Relaxed structures from a DFT study of HNMe2 adsorbed on GaN(10-10), with one OH on each top Ga and one H on each top N

They can include metastable forms and reference structures, such as a clean host or a free molecule. Learned potentials proposed many of the starting structures, and made any amorphous part.

A slab (C2Ga48H31N49O12), relaxed in r2SCAN+rVV10 with the first 66 atoms held:
142
Lattice="10.8451 0 0 -4.9375 9.0948 0 0 0 35" pbc="T T F"
H 3.904 1.335 5
H 6.695 2.85 5.001
H -1.358 4.366 5.001
H 1.434 5.881 5.001
H 4.227 7.397 5
H -3.826 8.913 5
O 1.875 0.175 5.474
O 4.667 1.692 5.474
O 7.458 3.207 5.474
O -0.595 4.723 5.474
O 2.197 6.238 5.474
O 4.99 7.754 5.474
H 8.355 1.286 6.27
H 0.302 2.801 6.27
H 3.094 4.317 6.27
H 5.886 5.833 6.27
H -2.167 7.349 6.27
H 0.626 8.865 6.27
Ga 1.416 0.73 7.147
Ga 4.208 2.245 7.147
Ga 7 3.761 7.147
Ga -1.053 5.277 7.147
Ga 1.739 6.793 7.147
Ga 4.531 8.308 7.147
N 8.535 0.926 7.213
N 0.482 2.442 7.213
N 3.275 3.957 7.213
N 6.067 5.473 7.213
N -1.986 6.989 7.213
N 0.806 8.505 7.213
Ga 6.812 0.773 8.089
N 3.098 0.956 8.089
Ga -1.241 2.288 8.089
N 5.89 2.471 8.09
Ga 1.551 3.804 8.089
N -2.163 3.987 8.09
Ga 4.343 5.32 8.089
N 0.629 5.503 8.089
Ga -3.71 6.836 8.089
N 3.421 7.019 8.089
Ga -0.918 8.352 8.089
N -4.632 8.535 8.089
Ga 0.002 0.001 9.917
N 7.124 0.199 9.915
Ga 2.794 1.516 9.917
N -0.929 1.715 9.915
Ga 5.586 3.032 9.918
N 1.863 3.231 9.915
Ga -2.467 4.548 9.918
N 4.656 4.747 9.915
Ga 0.325 6.064 9.917
N -3.397 6.262 9.915
Ga 3.117 7.58 9.917
N -0.605 7.778 9.915
Ga 5.424 0.001 10.837
N 1.702 0.199 10.839
Ga 8.216 1.518 10.838
N 4.494 1.715 10.839
Ga 0.163 3.033 10.837
N 7.285 3.231 10.84
Ga 2.955 4.549 10.837
N -0.767 4.746 10.839
Ga 5.747 6.064 10.838
N 2.025 6.262 10.839
Ga -2.306 7.58 10.837
N 4.817 7.778 10.839
Ga 1.4 0.76 12.671
N 8.523 0.957 12.665
Ga 4.187 2.273 12.671
N 0.471 2.474 12.668
Ga 6.982 3.792 12.67
N 3.256 3.986 12.668
Ga -1.071 5.308 12.672
N 6.05 5.502 12.663
Ga 1.718 6.822 12.672
N -1.996 7.023 12.671
Ga 4.512 8.339 12.669
N 0.786 8.533 12.673
Ga 6.821 0.76 13.58
N 3.098 0.954 13.6
Ga -1.23 2.275 13.584
N 5.89 2.472 13.588
Ga 1.559 3.792 13.593
N -2.161 3.986 13.589
Ga 4.35 5.305 13.584
N 0.627 5.507 13.602
Ga -3.703 6.822 13.578
N 3.421 7.018 13.589
Ga -0.909 8.335 13.61
N -4.632 8.537 13.588
Ga -0.003 0.012 15.414
N 7.134 0.201 15.4
Ga 2.785 1.529 15.425
N -0.92 1.714 15.412
Ga 5.578 3.048 15.411
N 1.863 3.229 15.423
Ga -2.477 4.567 15.412
N 4.652 4.741 15.408
Ga 0.315 6.081 15.431
N 7.442 6.257 15.39
Ga 3.112 7.595 15.412
N -0.607 7.78 15.459
N 1.717 0.169 16.299
Ga 8.235 1.492 16.337
N 4.513 1.685 16.293
N 7.304 3.2 16.285
N -0.756 4.719 16.299
Ga 5.766 6.027 16.349
N 2.045 6.235 16.297
N 4.837 7.744 16.285
Ga 0.174 3.007 16.358
Ga 2.973 4.519 16.356
Ga -2.318 7.531 16.385
Ga 0.521 9.075 16.367
H 1.501 0.519 17.238
H 4.322 2.048 17.233
H 7.099 3.549 17.228
H -0.973 5.067 17.24
H 1.861 6.587 17.243
H 4.641 8.084 17.232
O 8.469 0.815 18.018
O 0.389 2.324 18.037
O 3.208 3.843 18.035
O 5.99 5.347 18.021
O -2.256 6.752 18.015
O 0.967 8.541 18.056
H 1.794 8.978 18.323
H 6.783 5.767 18.396
H 9.186 1.264 18.486
H 1.098 2.78 18.508
H 3.942 4.285 18.483
H -1.932 7.369 18.739
H 3.097 1.165 19.044
H -0.355 8.52 19.496
N -1.284 8.432 19.91
C 3.03 0.648 20.004
H 1.97 0.541 20.254
H 3.494 1.294 20.764
H -0.694 6.798 21.071
C -1.212 7.749 21.194
H -2.222 7.542 21.555
H -0.691 8.336 21.963

A slab (C2Ga48H31N49O12), relaxed in r2SCAN+rVV10 with the first 66 atoms held:
142
Lattice="10.8451 0 0 -4.9375 9.0948 0 0 0 35" pbc="T T F"
H 3.904 1.335 5
H 6.695 2.85 5.001
H -1.358 4.366 5.001
H 1.434 5.881 5.001
H 4.227 7.397 5
H -3.826 8.913 5
O 1.875 0.175 5.474
O 4.667 1.692 5.474
O 7.458 3.207 5.474
O -0.595 4.723 5.474
O 2.197 6.238 5.474
O 4.99 7.754 5.474
H 8.355 1.286 6.27
H 0.302 2.801 6.27
H 3.094 4.317 6.27
H 5.886 5.833 6.27
H -2.167 7.349 6.27
H 0.626 8.865 6.27
Ga 1.416 0.73 7.147
Ga 4.208 2.245 7.147
Ga 7 3.761 7.147
Ga -1.053 5.277 7.147
Ga 1.739 6.793 7.147
Ga 4.531 8.308 7.147
N 8.535 0.926 7.213
N 0.482 2.442 7.213
N 3.275 3.957 7.213
N 6.067 5.473 7.213
N -1.986 6.989 7.213
N 0.806 8.505 7.213
Ga 6.812 0.773 8.089
N 3.098 0.956 8.089
Ga -1.241 2.288 8.089
N 5.89 2.471 8.09
Ga 1.551 3.804 8.089
N -2.163 3.987 8.09
Ga 4.343 5.32 8.089
N 0.629 5.503 8.089
Ga -3.71 6.836 8.089
N 3.421 7.019 8.089
Ga -0.918 8.352 8.089
N -4.632 8.535 8.089
Ga 0.002 0.001 9.917
N 7.124 0.199 9.915
Ga 2.794 1.516 9.917
N -0.929 1.715 9.915
Ga 5.586 3.032 9.918
N 1.863 3.231 9.915
Ga -2.467 4.548 9.918
N 4.656 4.747 9.915
Ga 0.325 6.064 9.917
N -3.397 6.262 9.915
Ga 3.117 7.58 9.917
N -0.605 7.778 9.915
Ga 5.424 0.001 10.837
N 1.702 0.199 10.839
Ga 8.216 1.518 10.838
N 4.494 1.715 10.839
Ga 0.163 3.033 10.837
N 7.285 3.231 10.84
Ga 2.955 4.549 10.837
N -0.767 4.746 10.839
Ga 5.747 6.064 10.838
N 2.025 6.262 10.839
Ga -2.306 7.58 10.837
N 4.817 7.778 10.839
Ga 1.4 0.76 12.671
N 8.522 0.957 12.665
Ga 4.188 2.274 12.671
N 0.471 2.474 12.668
Ga 6.982 3.792 12.671
N 3.257 3.987 12.668
Ga -1.071 5.308 12.672
N 6.05 5.502 12.664
Ga 1.719 6.822 12.672
N -1.997 7.023 12.669
Ga 4.512 8.339 12.669
N 0.787 8.534 12.672
Ga 6.821 0.76 13.583
N 3.098 0.955 13.599
Ga -1.23 2.275 13.584
N 5.889 2.472 13.59
Ga 1.559 3.792 13.592
N -2.161 3.986 13.591
Ga 4.351 5.305 13.586
N 0.627 5.506 13.601
Ga -3.703 6.822 13.578
N 3.421 7.018 13.59
Ga -0.909 8.336 13.606
N -4.632 8.537 13.588
Ga -0.005 0.013 15.412
N 7.133 0.202 15.403
Ga 2.788 1.53 15.423
N -0.921 1.716 15.413
Ga 5.577 3.046 15.415
N 1.865 3.23 15.424
Ga -2.477 4.567 15.413
N 4.654 4.742 15.412
Ga 0.315 6.083 15.429
N 7.444 6.258 15.391
Ga 3.109 7.596 15.413
N -0.608 7.779 15.449
N 1.717 0.17 16.295
Ga 8.234 1.49 16.342
N 4.514 1.683 16.296
N 7.304 3.201 16.288
N -0.756 4.721 16.301
Ga 5.767 6.03 16.349
N 2.044 6.236 16.295
N 4.836 7.746 16.286
Ga 0.174 3.009 16.355
Ga 2.971 4.524 16.357
Ga -2.312 7.536 16.375
Ga 0.518 9.066 16.375
H 1.505 0.522 17.234
H 4.319 2.038 17.238
H 7.101 3.549 17.231
H -0.961 5.069 17.244
H 1.849 6.596 17.236
H 4.639 8.087 17.232
O 8.485 0.825 18.026
O 0.396 2.334 18.041
O 3.204 3.858 18.041
O 6.011 5.371 18.028
O -2.23 6.775 18.016
O 0.936 8.475 18.043
H 6.824 5.782 18.372
H 1.74 8.92 18.353
H 9.201 1.291 18.478
H 1.082 2.823 18.515
H 3.935 4.305 18.489
H -2.085 7.444 18.738
H 2.852 1.338 18.997
H 0.808 0.077 19.601
H 4.416 0.725 19.557
C 3.368 0.85 19.828
N -2.164 8.631 20.058
C -3.575 8.715 20.425
H -3.974 7.714 20.592
H 3.284 1.52 20.694
H -1.649 8.16 20.793
H 1.184 0.231 21.321

A slab (C2Ga48H31N49O12), relaxed in r2SCAN+rVV10 with the first 66 atoms held:
142
Lattice="10.8451 0 0 -4.9375 9.0948 0 0 0 35" pbc="T T F"
H 3.904 1.335 5
H 6.695 2.85 5.001
H -1.358 4.366 5.001
H 1.434 5.881 5.001
H 4.227 7.397 5
H -3.826 8.913 5
O 1.875 0.175 5.474
O 4.667 1.692 5.474
O 7.458 3.207 5.474
O -0.595 4.723 5.474
O 2.197 6.238 5.474
O 4.99 7.754 5.474
H 8.355 1.286 6.27
H 0.302 2.801 6.27
H 3.094 4.317 6.27
H 5.886 5.833 6.27
H -2.167 7.349 6.27
H 0.626 8.865 6.27
Ga 1.416 0.73 7.147
Ga 4.208 2.245 7.147
Ga 7 3.761 7.147
Ga -1.053 5.277 7.147
Ga 1.739 6.793 7.147
Ga 4.531 8.308 7.147
N 8.535 0.926 7.213
N 0.482 2.442 7.213
N 3.275 3.957 7.213
N 6.067 5.473 7.213
N -1.986 6.989 7.213
N 0.806 8.505 7.213
Ga 6.812 0.773 8.089
N 3.098 0.956 8.089
Ga -1.241 2.288 8.089
N 5.89 2.471 8.09
Ga 1.551 3.804 8.089
N -2.163 3.987 8.09
Ga 4.343 5.32 8.089
N 0.629 5.503 8.089
Ga -3.71 6.836 8.089
N 3.421 7.019 8.089
Ga -0.918 8.352 8.089
N -4.632 8.535 8.089
Ga 0.002 0.001 9.917
N 7.124 0.199 9.915
Ga 2.794 1.516 9.917
N -0.929 1.715 9.915
Ga 5.586 3.032 9.918
N 1.863 3.231 9.915
Ga -2.467 4.548 9.918
N 4.656 4.747 9.915
Ga 0.325 6.064 9.917
N -3.397 6.262 9.915
Ga 3.117 7.58 9.917
N -0.605 7.778 9.915
Ga 5.424 0.001 10.837
N 1.702 0.199 10.839
Ga 8.216 1.518 10.838
N 4.494 1.715 10.839
Ga 0.163 3.033 10.837
N 7.285 3.231 10.84
Ga 2.955 4.549 10.837
N -0.767 4.746 10.839
Ga 5.747 6.064 10.838
N 2.025 6.262 10.839
Ga -2.306 7.58 10.837
N 4.817 7.778 10.839
Ga 1.398 0.759 12.675
N 8.523 0.957 12.672
Ga 4.186 2.273 12.674
N 0.467 2.47 12.67
Ga 6.979 3.789 12.669
N 3.26 3.986 12.668
Ga -1.071 5.305 12.669
N 6.051 5.503 12.667
Ga 1.722 6.823 12.668
N -2.002 7.019 12.668
Ga 4.514 8.34 12.672
N 0.793 8.537 12.666
Ga 6.821 0.759 13.588
N 3.094 0.96 13.603
Ga -1.229 2.271 13.597
N 5.888 2.47 13.594
Ga 1.562 3.786 13.59
N 8.68 3.981 13.583
Ga 4.35 5.306 13.585
N 0.634 5.5 13.58
Ga -3.706 6.826 13.585
N 3.422 7.02 13.592
Ga -0.911 8.345 13.582
N -4.635 8.538 13.598
Ga 0.01 0.012 15.435
N 7.13 0.199 15.418
Ga 2.777 1.516 15.444
N -0.918 1.713 15.438
Ga 5.575 3.046 15.416
N 1.864 3.222 15.422
Ga 8.361 4.565 15.4
N 4.653 4.743 15.413
Ga 0.319 6.087 15.397
N 7.438 6.255 15.409
Ga 3.111 7.595 15.416
N -0.594 7.783 15.4
N -0.762 4.736 16.242
N 1.728 0.147 16.306
N 4.514 1.685 16.299
N 7.303 3.202 16.288
Ga 2.967 4.519 16.35
N 2.04 6.232 16.284
Ga -2.281 7.535 16.338
N 4.832 7.748 16.298
Ga 8.229 1.49 16.356
Ga 0.169 3.035 16.352
Ga 5.757 6.034 16.351
Ga 0.501 9.065 16.352
H 4.322 2.026 17.246
H 7.1 3.556 17.229
H -0.957 5.075 17.191
H 1.832 6.574 17.228
H 4.635 8.092 17.243
H 1.553 0.313 17.328
O 8.423 0.808 18.042
O 3.187 3.87 18.042
O 5.954 5.329 18.023
O -1.972 6.794 17.978
O 0.72 8.378 18.029
O 0.332 2.683 18.13
H -1.232 7.239 18.413
H 1.13 3.112 18.471
H 3.926 4.312 18.484
H 6.662 5.771 18.51
H 1.444 8.825 18.489
H 9.002 1.356 18.584
H 0.627 0.997 19.143
N 1.282 0.222 19.212
H 2.846 1.614 19.233
H 5.675 7.907 19.562
H -1.626 9.06 19.681
C 2.529 0.722 19.777
H -3.527 7.377 19.962
C -4.216 8.224 19.99
H 2.443 0.984 20.842
H -4.384 8.49 21.045

A slab (C2Ga48H31N49O12), relaxed in r2SCAN+rVV10 with the first 66 atoms held:
142
Lattice="10.8451 0 0 -4.9375 9.0948 0 0 0 35" pbc="T T F"
H 3.904 1.335 5
H 6.695 2.85 5.001
H -1.358 4.366 5.001
H 1.434 5.881 5.001
H 4.227 7.397 5
H -3.826 8.913 5
O 1.875 0.175 5.474
O 4.667 1.692 5.474
O 7.458 3.207 5.474
O -0.595 4.723 5.474
O 2.197 6.238 5.474
O 4.99 7.754 5.474
H 8.355 1.286 6.27
H 0.302 2.801 6.27
H 3.094 4.317 6.27
H 5.886 5.833 6.27
H -2.167 7.349 6.27
H 0.626 8.865 6.27
Ga 1.416 0.73 7.147
Ga 4.208 2.245 7.147
Ga 7 3.761 7.147
Ga -1.053 5.277 7.147
Ga 1.739 6.793 7.147
Ga 4.531 8.308 7.147
N 8.535 0.926 7.213
N 0.482 2.442 7.213
N 3.275 3.957 7.213
N 6.067 5.473 7.213
N -1.986 6.989 7.213
N 0.806 8.505 7.213
Ga 6.812 0.773 8.089
N 3.098 0.956 8.089
Ga -1.241 2.288 8.089
N 5.89 2.471 8.09
Ga 1.551 3.804 8.089
N -2.163 3.987 8.09
Ga 4.343 5.32 8.089
N 0.629 5.503 8.089
Ga -3.71 6.836 8.089
N 3.421 7.019 8.089
Ga -0.918 8.352 8.089
N -4.632 8.535 8.089
Ga 0.002 0.001 9.917
N 7.124 0.199 9.915
Ga 2.794 1.516 9.917
N -0.929 1.715 9.915
Ga 5.586 3.032 9.918
N 1.863 3.231 9.915
Ga -2.467 4.548 9.918
N 4.656 4.747 9.915
Ga 0.325 6.064 9.917
N -3.397 6.262 9.915
Ga 3.117 7.58 9.917
N -0.605 7.778 9.915
Ga 5.424 0.001 10.837
N 1.702 0.199 10.839
Ga 8.216 1.518 10.838
N 4.494 1.715 10.839
Ga 0.163 3.033 10.837
N 7.285 3.231 10.84
Ga 2.955 4.549 10.837
N -0.767 4.746 10.839
Ga 5.747 6.064 10.838
N 2.025 6.262 10.839
Ga -2.306 7.58 10.837
N 4.817 7.778 10.839
Ga 1.397 0.761 12.671
N 8.518 0.955 12.665
Ga 4.188 2.276 12.671
N 0.471 2.475 12.671
Ga 6.981 3.791 12.67
N 3.255 3.987 12.674
Ga -1.069 5.306 12.671
N 6.052 5.504 12.666
Ga 1.72 6.82 12.671
N -1.999 7.02 12.668
Ga 4.512 8.339 12.67
N 0.791 8.534 12.666
Ga 6.82 0.757 13.587
N 3.096 0.959 13.597
Ga -1.234 2.275 13.582
N 5.891 2.471 13.59
Ga 1.559 3.786 13.609
N -2.164 3.989 13.588
Ga 4.351 5.308 13.585
N 0.632 5.5 13.597
Ga -3.702 6.823 13.583
N 3.42 7.02 13.593
Ga -0.908 8.341 13.584
N -4.632 8.534 13.59
Ga -0.009 0.022 15.413
N 7.123 0.193 15.415
Ga 2.786 1.532 15.426
N 9.912 1.713 15.399
Ga 5.578 3.052 15.413
Ga -2.476 4.561 15.412
N 4.663 4.752 15.406
Ga 0.324 6.077 15.42
N -3.393 6.262 15.412
Ga 3.108 7.591 15.419
N -0.595 7.777 15.41
N 1.858 3.227 15.456
N 1.715 0.169 16.282
N 4.514 1.689 16.291
N 7.303 3.2 16.287
N -0.757 4.727 16.284
Ga 5.764 6.04 16.345
N 2.046 6.227 16.302
Ga -2.284 7.555 16.327
N 4.834 7.752 16.291
Ga 8.233 1.484 16.351
Ga 0.155 3.006 16.381
Ga 2.986 4.516 16.383
Ga 0.501 9.072 16.352
H 4.316 2.062 17.228
H 7.106 3.539 17.233
H -0.942 5.038 17.242
H 1.843 6.575 17.244
H 4.631 8.101 17.234
H 1.561 0.416 17.273
O 8.437 0.809 18.032
O 3.401 3.878 18.03
O 6.012 5.387 18.032
O 0.684 8.378 18.032
O 0.069 2.548 18.128
O -2.055 6.994 18.057
H 0.68 1.845 18.412
H 4.167 4.349 18.39
H -1.213 7.329 18.403
H 9.132 1.328 18.465
H 6.76 5.805 18.478
H 1.403 8.809 18.513
H -3.135 8.484 19.112
H 3.563 0.859 19.212
N 1.536 0.343 19.356
C 2.723 1.013 19.892
H 5.509 8.837 19.911
H 2.541 2.086 19.97
C 0.444 0.294 20.33
H 0.11 1.308 20.552
H 3.011 0.625 20.879
H -4.192 8.912 21.272
